crystal & space group & system & functional & slab thickness between the outermost non-H nuclei [Å] & closest contact distance among atoms other than hydrogen [Å] \\
\hline
zinc-blende SnGe (110) surface & - & hydrogen-terminated film, 4.4 Å thick & PBE & 2.132 & 2.642 \\
2H-SiC (10-10) surface & P6$_{3}$mc & hydrogen-terminated film, 10.7 Å thick & PBE & 8.877 & 1.881 \\
SnGe$_{4}$Si (010) surface & Imm2 & hydrogen-terminated film, 4.1 Å thick & PBEsol & 2.102 & 2.423 \\
hexagonal-diamond Ge & P63/mmc & (10-10) surface, 10.4 Å film, hydrogen-capped & PBEsol & 7.974 & 2.439 \\